monoclinic Zn2Sn2PBiSb2 (C2, monoclinic); r²SCAN (remark: doubtful: it includes the strain energy of another functional's geometry); alloy formation enthalpy from the C2 parent compounds Zn2Sn2PSb3 and Zn2Sn2PBi3: -2.611 meV atom⁻¹
Rh2In3 (P-3m1), (0001) surface, 21.9 Å film; HSEsol (remark: doubtful: it includes the strain energy of another functional's geometry); surface formation energy: 1.11 J/m^2
trigonal BaScP2O8 (P-3m1, trigonal), neutral interstitial barium (Ba_{i}), 36 atoms per supercell, pure elements as reference; r²SCAN; ΔEf: -9.02 eV
Ag2PdSn (P-6m2); r²SCAN; enthalpy of formation: 0.13 eV/atom
orthorhombic In2SeS (Imm2, orthorhombic), ultrathin sheet, layer number N = 1; HISS; theoretical minimum direct band gap: 2.988 eV; harmonic mean of the directional hole effective masses: 4.285 m0
monoclinic Ba4SiGeTe8 (Pm, monoclinic); PBEsol+D3(BJ) (remark: doubtful: it includes the strain energy of another functional's geometry); alloy formation enthalpy from the P21/m parent compounds Ba2SiTe4 and Ba2GeTe4: 0.817 meV atom⁻¹
ZrAuCu, (100)-oriented slab, thickness: approx. 8 Å; WC; N(E) within ~0.2 eV of EF: 0.748 states/eV per atom
orthorhombic Ca4SbTe2Br (Cccm, orthorhombic); GGA-PBEsol; enthalpy of formation: -1.55 eV/atom
Y2MnGa3 (P63/mmc), Cu substituting for Mn, 25% Cu; r²SCAN; lattice constant a: 5.564 Å; lattice parameter c: 8.587 Å; average nearest-neighbor distance at the 6-coordinate dopant site: 2.658 Å; volume change per atom: -1.119 %
HfSHBr, tantalum atom occupying a hafnium lattice site (Ta_{Hf}) in a sheet, 1 in every 9 substituted; HSE (remark: doubtful); conduction band minimum below the vacuum level: 4.47 eV
tetragonal CaAu4Ag2 (I4/mmm, tetragonal), (101) facet, 8.5 Å thick; HSE; N(E) within ~0.2 eV of EF: 0.250 states/eV per atom
ScZr2Rh4Zn (R-3m), Li substituting for Zn, 1 in 4; r2SCAN+rVV10+SOC (remark: doubtful: it includes the strain energy of another functional's geometry); substitution energy: 0.41 eV
tetragonal HfFeGe (P4/nmm, tetragonal); PBEsol+DMFT; largest paramagnetic-state d-shell local moment at long times: 0.195 Bohr magnetons; max. d-shell μ_inst: 1.714 Bohr magnetons; quasiparticle mass enhancement 1/Z: 1.258
hexagonal VNi3 (P63/mmc, hexagonal); r2SCAN+rVV10; N(E) within ~0.4 eV of EF: 0.845 states/eV per atom
monoclinic Pd8Sn3 (C2/m, monoclinic); GGA-PBEsol; N(E) within ~0.4 eV of EF: 0.431 states/eV per atom
YLuO3 (R3c), (11-20) surface, 11.4 Å film; HSE; theoretical minimum direct band gap: 4.641 eV
monoclinic CdZn5O6 (Cm, monoclinic), neutral oxygen vacancy defect (Vac_{O}) (site 6 of 6), 24 atoms per supercell, pure elements as reference; r²SCAN; ΔEf: 4.35 eV
orthorhombic CaPdAl2Si (Fmm2, orthorhombic); r²SCAN; volume: 18.5 Å³/atom
tetragonal FeAuZn (P4/nmm, tetragonal); r²SCAN; enthalpy of formation: -0.06 eV/atom
hexagonal Ca2AgAuAs2 (P-6m2, hexagonal), (11-20) facet, 4.4 Å thick; PET-MAD-S 1.6 (machine-learned potential); surface formation energy: 0.85 J/m^2
MgRh2, (10-10)-oriented slab, thickness: approx. 13 Å; HSE; N(E) within ~0.2 eV of EF: 0.478 states/eV per atom
monoclinic HgZn4Se2S2Te (Pm, monoclinic); optB88-vdW (remark: doubtful: it includes the strain energy of another functional's geometry); alloy formation enthalpy from the R3m parent compounds HgZn4Se4Te and HgZn4S4Te: 4.458 meV atom⁻¹
BaAu2SnSb (I-4m2), (100) surface, 4.7 Å film; MGGAC; N(E) within ~0.2 eV of EF: 0.429 states/eV per atom
triclinic Pt4SSe5Te2 (P1, triclinic), neutral platinum vacancy defect (Vac_{Pt}) (site 1 of 4), 24 atoms per supercell, pure elements as reference; OFR2 (remark: doubtful: it includes the strain energy of another functional's geometry); ΔEf: 2.69 eV